1. BiF<sub>6</sub>Rb<sub>2</sub> (space group P2<sub>1</sub>/c): r2SCAN Rb 4p electron count per atom (filled states) 6.0, Rb 4p-band center vs. VBM (occupied states) -8.81 eV, Bi 6s electron count per atom (filled states) 1.5, Bi 6s-band center vs. VBM (occupied states) -8.19 eV, Bi 6p electron count per atom (filled states) 0.9, Bi 6p-band center vs. VBM (occupied states) -4.86 eV
2. Ca5Au6Si4 (space group Cm): r2SCAN Au 5d electron count per atom (filled states) 9.7, barycentre of the filled part of the Au 5d band referenced to the Fermi energy -5.12 eV, Si 3p electron count per atom (filled states) 3.5, barycentre of the filled part of the Si 3p band referenced to the Fermi energy -3.24 eV
3. Sc2Nb3Ge3 (space group Amm2): r2SCAN Sc 3d electron count per atom (filled states) 1.9, barycentre of the filled part of the Sc 3d band referenced to the Fermi energy -1.75 eV, Nb 4d electron count per atom (filled states) 4.3, barycentre of the filled part of the Nb 4d band referenced to the Fermi energy -2.25 eV, Ge 4s electron count per atom (filled states) 1.3, barycentre of the filled part of the Ge 4s band referenced to the Fermi energy -9.21 eV
4. Ce1 Ge2 O8 Zr1 (space group I$\bar{4}$m2): r2SCAN Ce 5d electron count per atom (filled states) 1.4, Ce 5d-band center vs. VBM (occupied states) -2.84 eV, Ce 4f electron count per atom (filled states) 0.8, Ce 4f-band center vs. VBM (occupied states) -1.36 eV, Zr 4d electron count per atom (filled states) 1.7, Zr 4d-band center vs. VBM (occupied states) -2.98 eV